DFT results

Formula, System, Theory, Remark, Result
[Bi(H2O2)(OH)(H2O)4]²⁺(aq), "pentagonal pyramidal, singlet, ligand bound by 1 OH, protonated at O and coordinated O; ligand, in any protonation state: peroxide", B3LYP-D4/C-PCM with 12 explicit outer waters, -, mean bond length from Bi to the ligand's OH 2.700 Å; mean bond length from Bi to hydroxide 2.139 Å; mean bond length from Bi to water 2.492 Å; number of hydrogen bonds donated to the outer waters 10; number of hydrogen bonds accepted from the outer waters 4
Ge(111) with one Cl bonded to every outermost Ge atom, "etch step (*Ge)2GeCl2 → the surface without it + GeCl2(g) (GeCl2 leaving; once the site has reacted with 1 HCl), 1.25 nm² cell", RPBE//r2SCAN+rVV10, r2SCAN+rVV10 missed its lab check on desorption; includes the strain of a crowded layer, reaction energy (to the separated products) -0.92 eV; desorption energy of the gaseous product -0.53 eV